compound, space group, case, method, remark, result, experiment
trigonal Sr3Ti2SnO9 (strontium titanium tin oxide), #164, -, DFT-r2SCAN, -, formation enthalpy -3.12 eV/atom, -
FeSi-type PtAl, -, [110]–[001] shear strain: +1.5%, EAM (force field), -, lowest zone-center optical phonon frequency (negative if imaginary) 46.32 cm-1, -
tetragonal CaIr2SiP, #107, keeping the CaCo2SiP lattice, rSCAN, -, DOS near EF (about ±0.2 eV) 0.306 states/eV per atom, -
hcp Ir, P63/mmc, -, TM, doubtful, average Fermi velocity 5.301 10⁵ m/s, -
tetragonal CdAs2 (cadmium arsenide), #98, -4.5% (110) biaxial strain, DD-r2SCANH, -, theoretical E_gap 1.09 eV, "unstrained CdAs2 (tetragonal, I4122): band gap 1.0 eV"
rhombohedral NaLi2SbBr6, #148, -, DFT-HSE06, -, me* 0.82 m_e, -
tetragonal intermetallic Ca2ZnY, #99, -, PET-OMAD-S (machine-learned potential), without LO-TO splitting, top zone-centre optical mode 160 cm-1, -
rhombohedral InGa2BP4, #160, -, DFT-HSE06, -, theoretical Eg^dir 0.904 eV, -
monoclinic Cs3RbAu2AsP, #6, -, DFT-PBEsol, doubtful, low-frequency dielectric constant 14.3, -
tetragonal intermetallic Ba4Hg, #87, keeping the Ba4Zn lattice, DFT-r2SCAN, -, DOS near EF (about ±0.2 eV) 1.093 states/eV per atom, -
monoclinic Al2BiPTe4, #10, -, DFT-r2SCAN, -, theoretical E_gap 0.00 eV, -
HgZn2CdSSe3, Cm, +1.5% biaxial strain in the (001) plane, DFT-PBEsol, -, lowest zone-center optical phonon frequency (negative if imaginary) 28.70 cm-1, -